Simulation summary

formula  symmetry  case  method  remark  result  measured
AgScRb2Cl6  P4/mmm, #123  -  PBEsol  -  mean atomic volume 27.2 Å^3/atom  -
Ta2H  C2/m  on the lattice of V2H  PBE  -  avg. NN distance r_NN 1.771 angstrom; mean distance between the Ta site and its first-shell neighbors 1.771 angstrom  -
SnZn2GeO6  R3, #146  biaxially strained by +2.4% in the (0001) plane  LDA  doubtful  E(ε) − E(0) 14.79 meV/atom  -
ordered Ge1.5Si1.5N4  Pm, #6  biaxially strained by -0.8% in the (001) plane  r2SCAN  -  cell parameter a 7.748 angstrom; b-axis length 2.969 angstrom; c-axis length 7.856 angstrom; ρ 4.372 g/cm3; avg. NN distance r_NN 1.761 angstrom; shortest Ge nearest-neighbour distance 1.790 angstrom  -
ordered Cd0.75Hg0.25Se  R-3m, #166  -  PET-OMat-S (machine-learned potential)  -  E_f -0.37 eV atom⁻¹  -
Ga3LiLa  I-4m2, #119  -  PBEsol  -  computed E_g 0.00 eV  -
ordered Hf0.5Ti0.5N  P4/mmm, #123  -  PW91  -  DOS near E_F (about ±0.2 eV) 0.419 states/eV per atom; average Fermi velocity 7.203 10⁵ m/s  -
Nb2TaZr2N5  Imm2, #44  uniaxial strain ε = +3% along [100]  PBE  -  DOS near E_F (about ±0.2 eV) 0.389 states/eV per atom; applied uniaxial stress (σ > 0 for tension) 9.255 GPa  -
vacancy-ordered double perovskite SnCs2Cl6  -  -  PBE  doubtful  hole effective mass (harmonic mean over directions) 2.253 mₑ  -
Sc2AlN3  C2/m, #12  -  r2SCAN  -  cell parameter a 15.99 angstrom; b-axis length 3.091 angstrom; c-axis length 5.355 angstrom; ρ 4.233 g/cm3; avg. NN distance r_NN 2.165 angstrom  -
Ge2SbScTe5  P3m1  -  PBEsol  -  computed E_g 0.41 eV  -
berndtite (SnS2)  P-3m1, #164  uniaxial strain ε = -1% along [1-100]  HSE06  -  computed E_g (direct) 2.506 eV  unstrained SnS2 (CdI2 type, P-3m1): smallest direct gap = 2.88 eV (single crystal, forbidden direct transitions, optical absorption)